{"formula": "ordered CdS0.6Se0.4", "sg": "I-4m2", "xc": "PET-OMAD-S (machine-learned potential)", "atomic volume [A^3/atom]": 26.0}
{"formula": "HfCo2Si2", "sg": "I4/mmm", "xc": "DFT (PBEsol)", "atomic volume [A^3/atom]": 12.9}